DFT results

When CaSnO3 ilmenite (fully relaxed) is calculated with HSE06 on r²SCAN+rVV10 geometries (remark: not checked against measurements; the ilmenite-type cell's phonons weren't tested), the energy relative to the perovskite phase is -1.8 meV per formula unit.

We ran LDA on the defect pyrochlore phase of SrGeO3 (fully relaxed) (remark: not checked against measurements; the defect-pyrochlore cell's phonons weren't tested) and found that its energy relative to the perovskite phase is 1456.6 meV per formula unit.

When the defect pyrochlore phase of CdSnO3 (fully relaxed) is calculated with PBEsol (remark: not checked against measurements; the defect-pyrochlore cell's phonons weren't tested), the energy relative to the perovskite phase is 1054.6 meV per formula unit.

We ran LDA on the defect pyrochlore phase of CaGeO3 (fully relaxed) (remark: not checked against measurements; the defect-pyrochlore cell's phonons weren't tested) and found that its energy relative to the perovskite phase is 1299.4 meV per formula unit.